First-principles data

TaZrAl<sub>4</sub> (F-43m), at the lattice parameters of HfZrAl<sub>4</sub> | DFT (r2SCAN) | calculated energy band gap 0.00 eV
ScIn<sub>4</sub> (P2<sub>1</sub>/m), at the lattice parameters of YIn<sub>4</sub> | DFT (PBEsol) | calculated energy band gap 0.00 eV